First-principles data

polar Pca2₁ phase of Hf₀.₅Zr₀.₅O₂ with 3.12 cat.% Sr and compensating vacancies on 1.56% of O sites, epitaxially strained to the (111) plane of the polar phase at +2% biaxial strain, in its own lowest-energy orientation, single Zr₁₆Hf₁₅SrO₆₃ SQS by r2SCAN+rVV10 → effective coordination of Sr atoms 6.3, mean bond length of strontium atoms 2.456 Å, effective coordination of Hf atoms 6.6, mean bond length of hafnium atoms 2.138 Å, effective coordination of Zr atoms 6.5, mean bond length of zirconium atoms 2.150 Å